one Ag atom on free-standing nanoporous graphene with a pore made by removing one carbon hexagon, its 6 rim atoms replaced by N, at its adsorption site; r²SCAN+rVV10 (remark: this method missed its lab check); normal distance to the central plane of the 2D layer: 0.00 angstrom
one Y atom on free-standing monolayer 1H-WS2 with two S vacancies, one in each face and as close as they can be, at the transition state for passing through; r²SCAN+rVV10; normal distance to the central plane of the 2D layer: 0.86 angstrom; Bader charge on the Y atom: 1.52 e; Hirshfeld magnetic moment of Y: 0.04 μ_B; M_tot: 1 μ_B; shortest Y–S interatomic distance: 2.67 angstrom; shortest Y–W interatomic distance: 2.68 angstrom
single Ag atom on freestanding pristine monolayer 1H-WS₂, at the energy maximum along the penetration reaction coordinate; r²SCAN+rVV10; normal distance to the central plane of the 2D layer: 0.00 angstrom; Bader charge on the Ag atom: 0.13 e; Hirshfeld magnetic moment of Ag: 0.06 μ_B; M_tot: 1 μ_B; shortest Ag–S interatomic distance: 2.36 angstrom; shortest Ag–W interatomic distance: 2.42 angstrom
isolated Se atom on suspended monolayer h-BN with one B monovacancy, at its landing site; r²SCAN+rVV10; d_⊥ from the sheet midplane: 1.29 angstrom; Se Bader charge: 1.12 e; magnetic moment in the PAW sphere of Se: 0.32 μB; shortest guest–sheet Se–N distance: 1.82 angstrom; greatest distance by which a membrane atom is displaced: 0.98 angstrom; net spin magnetisation: 1 μ_B